First-principles data

compound; method; remark; result
ScSi contact on CdS (0001); r2SCAN with HSE06 band edges; "this method failed a lab check: a barrier's change between two contacts on one III–V crystal; this method failed a lab check: a barrier's change between two nitrides or other such compounds on Si or Ge"; "electron injection barrier -0.64 eV; hole injection barrier 2.81 eV"
Ni₃B contact on β-Ga₂O₃ (001); r2SCAN with HSE06 band edges; this method failed its lab check; "electron injection barrier 0.56 eV; hole injection barrier 3.63 eV"
Tl contact on CdSe (0001); r2SCAN with HSE06 band edges; "this method failed a lab check: a barrier's change between two contacts on one III–V crystal; this method failed a lab check: a barrier's change between two nitrides or other such compounds on Si or Ge"; "electron injection barrier 0.63 eV; hole injection barrier 0.79 eV"
Hf (0001) coating on LiGaO₂ (010); r2SCAN+rVV10 with HSE06 band edges; -; electron injection barrier 1.22 eV